DFT results

Q: What does optB88-vdW give for Ta substituting for Y (13-fold site) in Y6Co2Zn (Immm) (1 in 24)?
A: The DOS near EF (about ±0.4 eV) is 1.000 states/eV per atom.

Q: What does TM give for an In dopant on an Al site in Al₃MgCa₂ (R3̄m) (1 of 24 replaced)?
A: The DOS near EF (about ±0.4 eV) is 0.551 states/eV per atom.